Simulation summary

reaction MoBr4(g) + SiH4(g) → Mo(s) + SiBr4(g) + 2 H2(g)
functional: CCSD(T) with measured sublimation enthalpies
298 K reaction enthalpy: -3.12 eV

gas-phase reaction TiCl4 → TiCl3 + Cl
functional: a collision-limit estimate on ωB97M-V//PBE0-D3(BJ)
remark: not checked against measurements; may be wrong, to judge by measurements
upper limit of log10 k∞ (k∞ in s⁻¹) at 200 °C: -21.3
upper limit of log10 k∞ (k∞ in s⁻¹) at 300 °C: -14.6
upper limit of log10 k∞ (k∞ in s⁻¹) at 400 °C: -9.8

4H-CSi, La on the Si site (La_Si), lattice site of multiplicity 2 and Wyckoff letter a, bonded to 4 C, bond lengths averaging 1.88 Å
functional: hybrid DFT (HSE06)
remark: not checked against measurements
FWHM at 300 K of the luminescence from electron capture by a centre of charge 0: 0.45 eV

2H-MoS₂, Ba on the Mo site (Ba_Mo)
functional: r2SCAN+rVV10 with HSE06 band edges
remark: not converged with the cell's size
E_ZPL (electron capture, initial charge 0): 1.12 eV
lattice relaxation energy for electron capture by the 0 charge state: 0.09 eV
average phonon energy ⟨ħω⟩ for electron trapping at a defect of charge 0: 22 meV
lower bound on the HR factor for electron capture at charge 0: 4.1
classical electron capture barrier ΔEb (initial charge 0): 2.99 eV
FWHM at 300 K of the luminescence from electron capture by a centre of charge 0: 0.16 eV

a-InGaZnO₄, Zn atom (bonded to 4 O; to 5 O without the defect; 2.48 Å from the defect) at an O vacancy holding two H (charge +2; as one H on metal and a hydroxyl; the missing O was bonded to 2 In, 1 Ga and 1 Zn; nearest metals Ga at 2.0 Å, In at 2.2 Å, Zn at 2.5 Å, In at 2.5 Å and Zn at 3.2 Å)
functional: LAK on r2SCAN geometries
remark: such values missed their lab check; a learned potential made the glass
C_Q (e²qQ/h) of ⁶⁷Zn: 30.4 MHz

gas-phase dissociation GeMe3(SiCl3)⁻ → GeMe2(SiCl3)⁻ + CH3
functional: ωB97M-V//ωB97X-D3(BJ)
remark: not checked against measurements
E_diss at 0 K: 1.38 eV

breaking of the Si-O bond in a cluster model of SiO₂, Si(OH)₃-OSi(OH)₃, on reaction with H₂F₃⁻ in the aqueous phase, plus 3 explicit H2O, etchant conc. 1 M, proceeding associatively
functional: r2SCAN-D4/SMD//B3LYP-D4
remark: this method missed its lab check; the change with temperature is unreliable
log10 of the per-bond transition state theory rate in s⁻¹ at 80 °C in 1 M etchant: 7.0

CH₃CH₂C(O)CHCHCHCH adsorbate on Co(0001)
functional: optB88-vdW//rev-vdW-DF2
remark: the same calculation in rev-vdW-DF2 missed its lab check
formation energy w.r.t. CH₄(g) + H₂O(g) + H₂(g): 5.86 eV